* ZnSnF6 (space group R-3): PET-MAD-S 1.6 (machine-learned potential) bulk modulus 28 GPa